Task: estimate the DFT-r2SCAN result for the tantalum niobium carbide Ta2Nb3C4 (C2/m, no. 12).
Answer: mean imaginary part of the interband dielectric function from 800 to 2500 nm 42

Q: What does r2SCAN+rVV10 give for Na2Mg(SO4)2·16H2O (P-1, no. 2)?
A: The avg. Bader vol. (Na) is 8.4 Å3, the avg. Bader vol. (Mg) is 4.6 Å3, the avg. Bader vol. (H) is 1.9 Å3, the avg. Bader vol. (S) is 3.6 Å3 and the avg. Bader vol. (O) is 18.6 Å3.

Task: estimate the r2SCAN+rVV10 result for the barium zinc antimonide BaZn3Sb3 (R-3, no. 148).
Answer: heat of formation -0.39 eV atom⁻¹

Task: estimate the DFT-r2SCAN result for La5Ru2Pt (I4/mcm).
Answer: occupation n_5d per La atom 2.1, La 5d-band center vs. EF (occupied states) -1.96 eV, occupation n_4f per La atom 0.2, La 4f-band center vs. EF (occupied states) -1.63 eV, occupation n_4d per Ru atom 7.4 and Ru 4d-band center vs. EF (occupied states) -1.95 eV